We ran r2SCAN on Cu8Rh (I4/mmm) and found that its density of states within about 0.2 eV of the Fermi energy is 0.411 states/eV per atom.
When Co2Ti3 (110) (P4/mmm) (4.2 Å thick film) is calculated with r2SCAN (remark: doubtful: two programs disagree under PBEsol), the density of states within about 0.2 eV of the Fermi energy is 0.813 states/eV per atom and the largest atomic spin magnetic moment is 1.113 μ_B.
When Ti4CSb2 (001) (I4/mmm) (21.0 Å thick film) is calculated with LDA, the density of states within about 0.2 eV of the Fermi energy is 1.004 states/eV per atom.
When a 2D sheet of TaHfS2Se2 (Cm) (2L) is calculated with HSE06+D3(BJ), the density of states within about 0.2 eV of the Fermi energy is 0.273 states/eV per atom.
We ran WC on the (110) surface of MnRhTe (F-43m) (6.4 Å film) and found that its density of states within about 0.2 eV of the Fermi energy is 0.449 states/eV per atom, its spin polarization around the Fermi energy is 88.93 % and its largest atomic spin magnetic moment is 4.004 μ_B.
We ran r2SCAN on a (110) thin film of AgZrMg (~12 Å thick, indexed on the ordered crystal's axes) and found that its density of states within about 0.2 eV of the Fermi energy is 0.712 states/eV per atom.
We ran HSE06 on CuMoTi6 (100) (I4/mmm) (10.7 Å thick film) and found that its density of states within about 0.2 eV of the Fermi energy is 0.739 states/eV per atom.
When AgRuScY (110) (P4mm) (7.0 Å thick film) is calculated with TASK, the density of states within about 0.2 eV of the Fermi energy is 0.635 states/eV per atom.
We ran r2SCAN on a (010) film of Ag5Sn (about 9 Å thick ({110} on the underlying cubic axes), with Cu for the outermost Ag) and found that its density of states within about 0.2 eV of the Fermi energy is 0.209 states/eV per atom.
When In5N2PAs2 (Imm2) is calculated with PBEsol, the density of states within about 0.2 eV of the Fermi energy is 0.040 states/eV per atom, the Voigt–Reuss–Hill shear modulus is 32.53 GPa, the VRH-averaged elastic modulus E is 85.32 GPa, the VRH Poisson's ratio is 0.311, the Vickers hardness predicted by an empirical model is 4.912 GPa and the longitudinal wave velocity of the polycrystalline aggregate is 4.452 km s⁻¹.
When GaPtCoTi (100) (I-4m2) (9.6 Å thick film) is calculated with LDA, the density of states within about 0.2 eV of the Fermi energy is 0.689 states/eV per atom.
When the (10-10) surface of Mg3RuPd2Sn3 (P-62m) (13.1 Å film) is calculated with r2SCAN, the density of states within about 0.2 eV of the Fermi energy is 0.532 states/eV per atom.
When a sheet of AgP2VS6 (P2/c) (2 layers) is calculated with rVV10 (remark: not the ground state), the density of states within about 0.2 eV of the Fermi energy is 0.226 states/eV per atom, the spin polarization around the Fermi energy is 90.96 % and the largest atomic spin magnetic moment is 1.713 μ_B.
When Cu2NiCo (11-20) (P-6m2) (7.4 Å thick film) is calculated with HISS (remark: doubtful: the cells may be in different spin or electronic states, so their differences needn't come from the stated change), the density of states within about 0.2 eV of the Fermi energy is 0.299 states/eV per atom, the spin polarization around the Fermi energy is -14.37 % and the largest atomic spin magnetic moment is 2.016 μ_B.
We ran r²SCAN+rVV10 on a 2D sheet of Pt3CoSe8 (R-3m) (1-layer-thick film) and found that its density of states within about 0.2 eV of the Fermi energy is 0.671 states/eV per atom.
We ran HSE06 on Al5Cu4Rh (110) (P4/m) (13.9 Å thick film) (remark: doubtful) and found that its density of states within about 0.2 eV of the Fermi energy is 0.246 states/eV per atom.
When Ir4FeRu (110) (Pmmm) (6.5 Å thick film) is calculated with r2SCAN, the density of states within about 0.2 eV of the Fermi energy is 1.024 states/eV per atom, the spin polarization around the Fermi energy is 0.83 % and the largest atomic spin magnetic moment is 3.099 μ_B.
When the (110) surface of WMoGe2Si2 (P4/mmm) (6.9 Å film) is calculated with r2SCAN, the density of states within about 0.2 eV of the Fermi energy is 0.695 states/eV per atom.
We ran PBEsol on C40 TaGe2 (0001) (11.2 Å thick film) and found that its density of states within about 0.2 eV of the Fermi energy is 0.662 states/eV per atom.
We ran MS-PBEl on GaYb (Pm-3m) and found that its density of states within about 0.2 eV of the Fermi energy is 0.437 states/eV per atom and its ⟨vF⟩ is 8.342 10⁵ m/s.
We ran r2SCAN on Ag2W3 (110) (C2/m) (8.4 Å thick film) and found that its density of states within about 0.2 eV of the Fermi energy is 0.873 states/eV per atom.
When Cu2ScY (110) (P4/mmm) (7.0 Å thick film) is calculated with r²SCAN+SOC, the density of states within about 0.2 eV of the Fermi energy is 0.877 states/eV per atom.
We ran r2SCAN on the (10-11) surface of Ag2Cu3 (R-3m) (4.7 Å film) and found that its density of states within about 0.2 eV of the Fermi energy is 0.264 states/eV per atom.
We ran HSE06 on VTi3C2N2 (010) (Cm) (7.4 Å thick film) and found that its density of states within about 0.2 eV of the Fermi energy is 0.307 states/eV per atom.
We ran rev-vdW-DF2 on InIr2Nb2 (P4/mbm) and found that its density of states within about 0.2 eV of the Fermi energy is 0.528 states/eV per atom.
When Ir (0001) (P6_3/mmc) (6.6 Å thick film) is calculated with PBEsol, the density of states within about 0.2 eV of the Fermi energy is 1.556 states/eV per atom.
When AlPtMg2 (11-20) (P6_3/mmc) (10.9 Å thick film) is calculated with PBEsol, the density of states within about 0.2 eV of the Fermi energy is 0.461 states/eV per atom.
We ran r²SCAN+rVV10 on CuV5 (Cmmm) and found that its density of states within about 0.2 eV of the Fermi energy is 1.123 states/eV per atom.
We ran GAM on Pd2ZrSi2 (010) (Cmc2_1) (5.6 Å thick film) and found that its density of states within about 0.2 eV of the Fermi energy is 0.500 states/eV per atom.
When AlWV (11-20) (P3m1) (4.3 Å thick film) is calculated with r2SCAN, the density of states within about 0.2 eV of the Fermi energy is 0.812 states/eV per atom.
We ran PBEsol on VNbC (010) (C2/m) (4.5 Å thick film) and found that its density of states within about 0.2 eV of the Fermi energy is 0.766 states/eV per atom.
We ran PBEsol+D3(BJ) on InZn2Ba4 (R-3m) and found that its density of states within about 0.2 eV of the Fermi energy is 0.936 states/eV per atom.